| Formula | System | Functional | Remark | Stable charge with the Fermi level at the VBM of bixbyite In2O3 [e] | Stable charge with the Fermi level at the CBM of bixbyite In2O3 [e] |
|---|---|---|---|---|---|
| substitutional nitrogen on the oxygen site with additional hydrogen in the vicinity of the amorphous Al2O3/bixbyite In2O3(001) interface | 0.1 Å from interface 1, on the bixbyite In2O3 side | r²SCAN | one site in one model; shallow levels aren't counted; the passivant doesn't stay bonded at the defect; includes a wider rearrangement of the stack | 4 | 0.00 |